Computed values

Crystal & System & Theory & Remark & Result \\
\hline
cyclo-CCHCHCHCHCH adsorbed on the Si/Ti-terminated Ti5Si3(0001) surface & - & optB88-vdW//rev-vdW-DF2 & the same calculation in rev-vdW-DF2 missed its lab check; the program warned about an electronic state & formation energy referenced to gas-phase CH4 and H2 5.05 eV \\
amorphous In-Ga-Zn oxide (In:Ga:Zn = 3:2:1) & In atom (with a share of the trapped electrons; neighbours O at 2.15, 2.17, 2.29 and 2.44 Å; nearest metal Zn at 2.75 Å; 3.81 Å from the defect) at interstitial H (charge -1; as a hydroxyl; nearest metals Zn at 2.4 Å, Ga at 2.4 Å, Ga at 2.5 Å, Ga at 2.7 Å and In at 2.9 Å) & r2SCAN ΔSCF & not checked against measurements; a learned potential made the glass; metals trap two of the electrons, and in HSE06 such forms are almost never as stable as charge +1; includes a lasting rearrangement of the glass; without the cell's charged background, about 0.2 eV higher per unit of positive charge & In 3d core-level binding energy shift relative to the In average in the defect-free film -0.01 eV \\
a-InGaZnO4 terminated by OH at an areal density of 6.9 nm⁻² & band of the bend of OH bonded to Ga and In (the higher in wavenumber of 2 such; one mode per cell) at the reacting site before the step O-H* + Si2Cl6 → O-Si(SiCl3)Cl2* + HCl (SiCl3 = trichlorosilyl), simulation cell of 1.2 nm² & rev-vdW-DF2 & such values missed their lab check in r2SCAN+rVV10; one small patch, and a learned potential made the glass & wave number (harmonic) 918 cm⁻¹ \\
single oxygen vacancy near the interface between (100)-oriented orthorhombic Hf0.5Zr0.5O2 and the amorphous Al2O3 beneath it & 5.1 Å into the amorphous Al2O3 from interface 1, total charge +1, reaction: H in the O vacancy → the vacancy + H on a nearby anion & HSE06 & one path at one site in one model; an end point may not be fully relaxed; not checked against measurements & forward barrier height 3.00 eV; Ea,rev 0.31 eV; energy change of the reaction (products minus reactants) 2.69 eV \\
4H-CSi & defect pair of a B-for-Si substitution and a Cl-for-C substitution, 4H phase, S = 1/2 center at the C h site and Si k site, net charge -1 e, local symmetry close to C1 & HSE06 & - & spin population summed over all B atoms 0.00 electrons; spin population summed over all C atoms 0.30 electrons; spin population summed over all Cl atoms 0.02 electrons; spin population summed over all Si atoms 0.68 electrons \\
reaction of Si(NH2)2(OH)-NHSiH3 (Si3N4 cluster model) with NH2OH reacting through its O, cleaving the Si-N bond in aqueous solution & plus 3 explicit H2O, etchant conc. 1 M, proceeding associatively & LC-ωPBE-D3(BJ)/SMD//B3LYP-D4 & this method missed its lab check; no saddle was found, so a constrained structure stands in for it & Gibbs free energy of TS4 (Si–N cleavage and H transfer) relative to the separated reactants at 25 °C 49.8 kJ/mol \\
hydroxylated monoclinic ZrO2(-111) surface (4.5 bridging OH/nm²) & C atom (in C16H41HfN4; bonded to 2 H, N and C; one of 8 alike) of reacted Hf(NEt2)4 (turned into C16H41HfN4 (with H from the slab, on O)), coverage = 0.56/nm2 & r2SCAN ΔSCF on r2SCAN+rVV10 geometries & its lab check passed, but had no case like this; other products may be lower & C 1s binding energy (referenced to the vacuum level of the adsorbate-free surface, calibrated to one measured line) 290.30 eV \\
free-standing wz-GaN(10-10) (bulk space group P6_3mc, thickness of 6 cation layers) & 2×1, bare, 1 Y for Ga per cell (33 Å²), dopants in the cation layer just beneath the outermost one & r2SCAN+rVV10 & this method missed its lab check & energy of segregation from the film centre (negative if exothermic) -0.234 eV per Y \\
gaseous Mo(vtms)(CO)5 & name: pentacarbonyl(vinyltrimethylsilane)molybdenum & binary-encounter-Bethe (BEB) theory on Hartree-Fock orbitals with an ωB97M-V threshold & not checked against measurements & total electron ionization cross section at 8 eV 0.0676 Å²; total electron ionization cross section at 10 eV 0.900 Å²; total electron ionization cross section at 12 eV 1.97 Å²; total electron ionization cross section at 15 eV 4.25 Å²; total electron ionization cross section at 20 eV 10.2 Å²; total electron ionization cross section at 30 eV 21.0 Å² \\
amorphous indium-zinc oxide (1:2 In:Zn) & O atom (bonded to 1 In and 2 Zn; to 2 In and 2 Zn without the defect; 2.23 Å from the defect) at an O vacancy (charge 0; the missing O was bonded to 2 In and 2 Zn; nearest metals Zn at 2.1 Å, Zn at 2.2 Å, In at 2.3 Å, In at 2.6 Å and Zn at 3.3 Å) & r²SCAN & not checked against measurements; a learned potential made the glass; with the core hole its sign may differ & initial-state contribution to the O 1s binding energy shift from the average over O atoms in the defect-free film -0.27 eV; initial-state O 1s core-level shift (CLS) from the same atom's binding energy in the pristine structure -0.08 eV \\
RuO4 on the chlorinated (-111) surface of monoclinic HfO2, carrying 2.3 terminal and 6.9 bridging Cl per nm² & adsorbed as the whole molecule, 0.76 per square nanometre & RPA+rSE@PBEsol//r2SCAN+rVV10 & not checked against measurements & binding energy to the surface (negative if bound) -0.37 eV \\
amorphous In-Zn oxide (In:Zn = 1:5) & O atom (neighbours Zn at 1.92 Å (which has 4 O), Zn at 1.94 Å (4 O), Zn at 1.96 Å (4 O), Zn at 2.02 Å (4 O)), defect-free, quenched sample 2, 1 eV broadening, energy scale calibrated to ZnO's measured peak & LAK with a full core hole on r2SCAN geometries & such values missed their lab check; a learned potential made the glass & O K-edge onset energy (σ = 0.25 Mb) 532.14 eV; center of gravity of the O K-edge absorption from 528 to 548 eV 538.47 eV; 1st peak energy in O K-XANES (of 2 peaks) 534.5 eV; O K-edge XAS peak position (peak 2 of 2) 537.0 eV \\
reaction Ru(EtCp)(dmpd)* → Ru(EtCp)* + dmpd* on Ru(10-15) precovered with 5.9 NH per nm² & 1.69 nm² cell, dmpd: 2,4-dimethylpentadienyl & RPBE//rev-vdW-DF2 & the layer rearranges into a higher form than its reference, and a lower one may exist; the search may have missed a lower arrangement of the layer; the clean surface was searched harder than the layer & ΔEa,app (covered − clean), with gas-phase reference states 2.70 eV \\
the reaction cyclo[CCCH2CHCCHCHCH]* + O* → cyclo[CCCHCHCCHCHCH]* + OH* on Rh(100) & - & optB88-vdW//rev-vdW-DF2 & not checked against measurements & ΔrE for separately adsorbed species 0.07 eV \\
a-InGaZnO (In:Ga:Zn = 3:1:1) & In atom (bonded to 6 O; 3.39 Å from the defect) at an O vacancy (charge 0; the missing O was bonded to 1 In and 2 Ga; nearest metals In at 1.5 Å, Ga at 1.6 Å, Ga at 2.4 Å, Zn at 2.7 Å and In at 3.4 Å) & HSE06 on r2SCAN geometries & such values missed their lab check, which had only other elements; a learned potential made the glass & indium-115 quadrupolar coupling C_Q 169 MHz \\
magnesium oxide MgO & Ti-for-Mg substitution, charge +1, spin 1/2, about D4h symmetry, nucleus: Mg with 6 O at 2.08 to 2.13 Å, 3.0 Å from the atom with the most spin, mean of 4 alike & DD-PBE0 on HSE06 geometries & - & ²⁵Mg quadrupolar coupling constant CQ -0.86 MHz; integrated spin magnetization in the atom's Voronoi volume 0.002 electrons \\